r2SCAN run on In6NP4As [R3, No. 146] (remark: without LO-TO splitting) finished: top zone-centre optical mode = 458 cm^-1
r2SCAN run on ZrMgTeO6 [P312, No. 149], +1% biaxial strain in the (11-20) plane (remark: without LO-TO splitting) finished: top zone-centre optical mode = 670 cm^-1